Compound; Symmetry; Functional; Result
Y2NiS; Cmcm; r2SCAN; "ωp 3.02 eV; RMS Fermi velocity 3.36 ×10⁵ m/s; figure of merit ρ0λ 19.9 ×10⁻¹⁶ Ω m²; smallest intraband plasma frequency 1.45 eV; maximum plasma energy ħω_p 3.78 eV; best-axis ρλ 13.2 ×10⁻¹⁶ Ω m²"
NaSrPt₆B₂; #191; r2SCAN; Fermi-level density of states 0.27 per eV per atom
C₁₀H₈Cl₂Fe; #15; r2SCAN+rVV10; "minimum carbon–hydrogen bond distance d_min 1.08 Å; dNN(C–C) 1.42 Å; minimum carbon–chlorine bond distance d_min 1.73 Å; minimum iron–carbon bond distance d_min 2.02 Å"
(NH4)2FeCl5·H2O; Pnma; r2SCAN+U+rVV10; "minimum hydrogen–oxygen bond distance d_min 0.97 Å; minimum nitrogen–hydrogen bond distance d_min 1.03 Å; minimum iron–oxygen bond distance d_min 2.10 Å; minimum hydrogen–chlorine bond distance d_min 2.20 Å; minimum iron–chlorine bond distance d_min 2.31 Å"
MgZr5Rh6; Immm; r2SCAN; "Zr 4d contribution to N(EF) in states per eV per Zr atom 0.72; Rh 4d contribution to N(EF) in states per eV per Rh atom 0.55"
RbInPo2; I4/mcm; r2SCAN+rVV10; "minimum indium–polonium bond distance d_min 2.92 Å; dNN(Rb–Rb) 3.76 Å"
Ti₅Al₂Sn; #139; r2SCAN; "minimum titanium–aluminum bond distance d_min 2.81 Å; minimum titanium–tin bond distance d_min 2.86 Å"
Rb2IF5; P-1; r2SCAN; "abs(CQ) for I 3731 MHz; maximum iodine nuclear quadrupole resonance (NQR) frequency 1119 MHz"
LiTl3Th2Te6; C2/m; r2SCAN+rVV10; "E_hull 11 meV per atom; cohesive energy of the solid 4.04 eV atom⁻¹; crystal density 7.26 g/cc; formation energy E_f calculated with spin–orbit coupling (SOC) -0.974 eV atom⁻¹"
Cm₂Tl₃Pb₃; #47; r2SCAN; atomic volume 28.2 Å^3/atom
Bi2Fe2Al2O9; Pbam; r2SCAN+U; K0 108 GPa
La3Co; Cmcm; r2SCAN; "number of electrons in occupied 5d states per La atom 2.3; band center ε_5d − EF of occupied La states -1.36 eV; number of electrons in occupied 4f states per La atom 0.2; band center ε_4f − EF of occupied La states -1.13 eV; number of electrons in occupied 3d states per Co atom 7.9; band center ε_3d − EF of occupied Co states -1.54 eV"
CdAsO2F; P21/m; r2SCAN; "hole effective mass along b 0.97 m₀; mh* along a 1.1 m₀; effective mass of holes along c* 11 m₀"
BaZn(CO₃)₂; #148; HSE06; "computed direct gap Eg^dir 5.86 eV; computed band gap with SOC 5.86 eV"
V₃Mn₅; #65; r2SCAN; net magnetization 0.62 Bohr magnetons per atom
Mg₂In₃Sn₂; #2; r2SCAN; "In 5s contribution to N(EF) in states per eV per In atom 0.14; In 5p contribution to N(EF) in states per eV per In atom 0.34; Sn 5s contribution to N(EF) in states per eV per Sn atom 0.089; Sn 5p contribution to N(EF) in states per eV per Sn atom 0.43"